Computed values

WC gives Zr2MoGe2Si4 in C2 (at 6 GPa) a near-Fermi-level density of states (DOS, window half-width ≈ 0.2 eV) of 0.254 states/eV per atom. TPSS gives RuTi2O6 in P312 (+1.5% biaxial strain in the (0001) plane) a near-Fermi-level density of states (DOS, window half-width ≈ 0.2 eV) of 0.329 states/eV per atom, a spin polarization near EF of -91.04 % and a maximum local spin moment of 1.302 μ_B.